DFT results

Q: What does r2SCAN+rVV10 give for the (1 0 2) surface plane of ordered BeTe0.25Se0.75 (#121)?
A: The E_vac − E_VBM is 6.0 eV.

Task: estimate the HSE06 result for BaW6Br3Cl11 (#159).
Answer: calculated band gap 4.3 eV

Q: What does r2SCAN+U give for NiPtCr2O6 (#146)?
A: The formation energy per atom is -1.6 eV per atom.

Q: What does PBEsol, with the gap widened to HSE06's give for Li2PrGaS4 (#121) (carriers: electrons) (remark: 4f levels left out)?
A: The high-frequency dielectric constant with the band gap corrected to the HSE06 value is 5.7 and the ε_static (Eg widened to the HSE06 value) is 17.7.

Q: What does DD-RSH-CAM with spin-orbit coupling give for PbSeO3 (P21/m)?
A: The calculated bandgap difference (lowest direct − fundamental, DD-RSH-CAM) is 0.00 eV.

Task: estimate the r2SCAN result for Li2CaO (#129).
Answer: r2SCAN square-wire resistivity ρ (w = 8 nm, T = 300 K) 27.3 μΩ cm

Task: estimate the r2SCAN+rVV10 result for InF2 (#225).
Answer: shear modulus 20 GPa and elastic modulus 57 GPa

Task: estimate the r2SCAN result for the (2 1 0) surface plane of rutile PtO2 (#136).
Answer: specific surface energy 1.5 J/m^2

Q: What does r2SCAN give for Ca3Mg2Cu2Sb4 (P-3m1)?
A: The B0 is 51 GPa.

Task: estimate the HSE06 result for HfTi2O6 (#60).
Answer: calculated Eg (direct) 4.87 eV

Task: estimate the r2SCAN result for Ti2Be3Si (#194).
Answer: B0 145 GPa

Q: What does r2SCAN+rVV10 give for the (100) surface of InAl2Sb3 (Amm2)?
A: The specific surface energy is 0.6 J/m^2.